Calculated properties

With r2SCAN+rVV10, we obtain for La4PNSe2 in P2/m an elastic constant (C44) of 62.2 GPa, an elastic constant (C55) of 61.9 GPa, an elastic constant (C66) of 47.0 GPa, an elastic constant (C15) of -21.9 GPa, an elastic constant (C25) of 21.6 GPa and an elastic constant (C35) of 0.0 GPa. With DFT-r2SCAN, we obtain for Sr7Ag2Al6F34 in C2/m a nearest neighbours (Al–F) of 1.79 Å, a nearest neighbours (Ag–F) of 2.27 Å and a nearest neighbours (Sr–F) of 2.41 Å. With r2SCAN+rVV10, we obtain for rhombohedral Y8Si3AsTe3 in R-3m a mean Bader charge (Y) of 1.61 e, a mean Bader charge (Si) of -2.21 e, a mean Bader charge (As) of -1.87 e and a mean Bader charge (Te) of -1.46 e. With DFT-r2SCAN, we obtain for monoclinic niobium vanadium oxide NbVO5 in P21/c a formation energy of -2.72 eV/atom.